Compound	Space group	Case	Theory	Remark	Result
GeSi5	Cmc21, #36	neutral vacant Si site (site 2 of 5), Ge-rich environment, 36 atoms per supercell	DFT (PBEsol)	doubtful: it includes the strain energy of another functional's geometry	defect formation energy 3.58 eV
Sn2Cu3Ag3	Pm, #6	Ni on the Ag site (site 1 of 3), 16.7% Ni doping	r²SCAN+SOC	-	DOS near EF (about ±0.4 eV) 0.270 states/eV per atom
CoRuSi2	P21, #4	-	SevenNet-0 (machine-learned potential)	without LO-TO splitting	highest Γ-point phonon frequency 355 1/cm
Al4Ti	Immm, #71	(001) surface plane, slab thickness = 7.0 Å	DFT (PBE)	-	work function Φ 4.60 eV